First-principles data

* wurtzite gallium mononitride, v_Ga–F_i, charge +1, spin 3/2, about C3v symmetry, nucleus: Ga with 4 N at 1.93 to 1.94 Å, 1.93 Å from the atom with the most spin, mean of 3 alike: r2SCAN on HSE06 geometries (remark: a state with opposed spins is lower; the ground state is unsure) quadrupole coupling eQVzz/h of ⁶⁹Ga 10.4 MHz, net spin on the atom (in its Voronoi cell) -0.003 electrons
* two-atom system of uncharged Li and Ir in free space, lowest electronic state found, classical scattering by the repulsive part of the potential, by centre-of-mass energy: scalar-relativistic CCSD(T) (remark: not checked against measurements) momentum-transfer cross section (at 100 eV) 2.04 Å², momentum-transfer cross section (at 300 eV) 1.14 Å², momentum-transfer cross section (at 1000 eV) 0.526 Å², momentum-transfer cross section (at 3000 eV) 0.224 Å²
* otherwise H-terminated Si(001)-(2×1) with rebonded SB steps, reaction SiH3Cl(g) → SiH3* + Cl* (dissociative adsorption) at the two atoms of the upper terrace's last dimer (bare Si and bare Si), 4.73 nm² cell: HSE06-D3(BJ)//r2SCAN+rVV10 with a ωB97M-V cluster correction (remark: not checked against measurements) adsorption energy before reaction (negative if bound) -0.40 eV, reaction energy (from the separated reactants to the product) -2.43 eV
* β-Si3N4(0001) with 6.0 NH2 and 6.0 NH per nm², band of the antisymmetric N-H stretch of weakly hydrogen-bonded NH2 bonded to Si (2 modes per cell) at the reacting site before the step N-H* + SiH3(NiPr2) → N-SiH3* + HNiPr2, 1.5 nm² cell: DFT (PBEsol) (remark: such values missed their lab check in r2SCAN+rVV10) harmonic wavenumber (intensity-weighted mean) 3509 cm-1
* C2H4 + H⁺ + 2e⁻ channel in the electron ionization of gas-phase C2H5, parent molecule: ethyl radical: CCSD(T)//ωB97X-D3(BJ) (remark: not checked against measurements) thermochemical threshold energy at 0 K 15.10 eV
* aqueous cleavage of the Ti-N bond of Ti(NH2)3-NHTi(NH2)3 (a cluster model of a nitrogen-rich nitride of Ti) by F⁻, 3 further explicit waters, etchant at 1 mol/L, a path on which the metal first binds the new group: LC-ωPBE-D3(BJ)/SMD//B3LYP-D4 (remark: this method missed its lab check; no saddle was found, so a constrained structure stands in for it; includes the metal's uptake of water; the metal may hold too few waters; forms with a further bridge, which can be much lower, were left out) Gibbs energy of the second transition state relative to the separated reactants (Ti-N breaks, 25 °C) -282.6 kJ/mol
* AlIr (Pm-3m), free-standing [100] NW (diameter 1.85 nm), 60 atoms per repeat, as Al30Ir30: RPBE on rescaled r2SCAN geometries (remark: not checked against measurements) excess energy over the bulk crystal (0 K) 0.381 eV/atom, excess energy per nominal surface area (0 K) 2.05 J/m²
* two-atom system of uncharged In and Xe in free space, lowest electronic state found, spin-unrestricted: scalar-relativistic Hartree-Fock (remark: unlike r2SCAN's) net number of unpaired spins (0.8 Å apart) 5
* amorphous In-Ga-Zn-O (In:Ga:Zn = 3:1:2), O atom (bonded to 4 In; 3.01 Å from the defect) at an O vacancy holding one H (charge +1; as H on metal; the missing O was bonded to 3 In and 1 Zn; nearest metals Zn at 1.7 Å, In at 2.2 Å, In at 2.5 Å, In at 2.6 Å and In at 3.4 Å): r2SCAN meta-GGA (remark: not checked against measurements; a learned potential made the glass; includes a lasting rearrangement of the glass; without the cell's charged background, about 0.2 eV higher per unit of positive charge; with the core hole its sign may differ) initial-state O 1s binding-energy shift (relative to its element's mean in the defect-free film) 0.45 eV, initial-state O 1s binding-energy shift (relative to the same atom without the defect) 0.08 eV
* SiH3N(CH3)2(ads) → N(CH3)2(ads) + SiH3(ads) on NbSi2(10-12) with Si termination: rev-vdW-DF2 (remark: this method missed its lab check; the saddle has no imaginary mode on a rigid slab; it probably has a faster way to split) activation barrier from the adsorbed reactant 0.31 eV, energy of the transition state relative to the gas-phase reactant -1.40 eV
* amorphous In-Ga-Zn-O (In:Ga:Zn = 4:2:3), O atom (neighbours Zn at 2.04 Å (which has 3 O), Zn at 2.08 Å (4 O), In at 2.19 Å (6 O), In at 2.22 Å (6 O); 2.57 Å from the defect) at an O vacancy holding one H (charge -1; as H on metal; the missing O was bonded to 2 In and 2 Zn; nearest metals Zn at 1.8 Å, Zn at 1.9 Å, In at 2.1 Å, In at 2.5 Å and Zn at 3.6 Å): LAK ΔSCF on r2SCAN geometries (remark: not checked against measurements; a learned potential made the glass; it may ionize in a larger cell; metals trap two of the electrons, and in HSE06 such forms are almost never as stable as charge +1; without the cell's charged background, about 0.2 eV higher per unit of positive charge) core-level O 1s binding-energy shift (relative to its element's mean in the defect-free film) -0.53 eV
* gas-phase dissociative electron attachment e⁻ + SiH2F(NsBu2) → SiH2F + NsBu2⁻: B2GP-PLYP-D3(BJ)//ωB97X-D3(BJ) (remark: not checked against measurements) thermochemical threshold energy at 0 K 3.33 eV
* amorphous In-Ga-O with In:Ga = 1:1, In atom (neighbours O at 2.05, 2.06, 2.08 and 2.09 Å; nearest metal In at 3.29 Å; 2.22 Å from the defect) at an O vacancy (charge +2; the missing O was bonded to 3 In and 1 Ga; nearest metals In at 2.2 Å, Ga at 2.3 Å, In at 2.5 Å, In at 2.6 Å and Ga at 3.8 Å): r2SCAN ΔSCF (remark: not checked against measurements; a learned potential made the glass; without the cell's charged background, about 0.2 eV higher per unit of positive charge) core-level In 3d binding-energy shift (relative to its element's mean in the defect-free film) 0.88 eV
* one H atom captured in an O vacancy in a-InGaZnO_x (In:Ga:Zn = 3:1:1), Fermi level at the conduction band minimum, against ½O2 and ½H2: DD-PBE0 (remark: a learned potential made the glass; not checked against measurements) standard deviation over sites of the formation energy (charge +1) 0.44 eV
* dissociation of SiBrI2* into SiI2* and Br* on the Si-terminated TiSi(210) surface (lattice parameters b < c < a): optB88-vdW//rev-vdW-DF2 (remark: not checked against measurements; a bond is so stretched that an adsorbate may be little more than its pieces) reaction energy (each species adsorbed separately) -0.22 eV
* the reaction TaF* + H* → Ta* + HF* on N-terminated ε-TaN(10-11): harmonic transition-state theory on rev-vdW-DF2 (remark: this method missed its lab check on barriers; freeing the products takes more than this barrier; a reactant or product has no intact minimum) log10 of the forward rate constant in s⁻¹ (200 °C, per site at unit coverages) -24.5, log10 of the forward rate constant in s⁻¹ (300 °C, per site at unit coverages) -17.9, log10 of the forward rate constant in s⁻¹ (400 °C, per site at unit coverages) -13.1